compound & functional & remark & result \\
\hline
chalcopyrite CaGeN₂ (101)/monoclinic La₂Si₂O₇ (001) stack & r²SCAN+rVV10 & - & ideal work of separation 2.54 J/m^2; smallest cross-interface atomic separation 1.93 Å \\
TiAl(101) on TiAl-ended Ti3AlN(111) (antiperovskite structure) & r²SCAN+rVV10 & - & ideal work of separation 4.19 J/m^2; W_adh (upper limit 2 × metal surface energy) 4.09 J/m^2; Young contact angle θY 0 °; vertical distance across the interface 2.26 Å \\
orthorhombic La₃TaO₇ (001)/orthorhombic LiC (011) stack & r²SCAN+rVV10 & - & ideal work of separation 1.79 J/m^2; smallest cross-interface atomic separation 1.92 Å; dipole-induced potential shift at the interface 0.302 eV \\
L10 MnPt (110)/cubic MgPd (110) stack & r²SCAN+rVV10 & - & ideal work of separation 2.90 J/m^2; smallest cross-interface atomic separation 2.56 Å; V_CPD 0.526 eV \\
face-centered cubic Ag (100)/tetragonal Ba₃TiS₅ (001) stack & r²SCAN+rVV10 & this method failed a lab check: work of separation & ideal work of separation 0.820 J/m^2 \\
Ta₂C (011̄1)–Ag (111) interface & r²SCAN+rVV10 & - & ideal work of separation 2.37 J/m^2; W_adh (upper limit 2 × metal surface energy) 2.37 J/m^2; Young contact angle θY 23.9 °; vertical distance across the interface 2.30 Å \\
MAX-phase Ti₂AlN (0001)/cubic SnF₃ (100) stack, lattice match 2 & r²SCAN+rVV10 & this method failed a lab check: work of separation & ideal work of separation 4.03 J/m^2 \\
rock-salt KF (100)/rhombohedral MoS₂ (0001) stack & r²SCAN+rVV10 & - & ideal work of separation 0.255 J/m^2; smallest cross-interface atomic separation 3.38 Å; dipole-induced potential shift at the interface -0.339 eV \\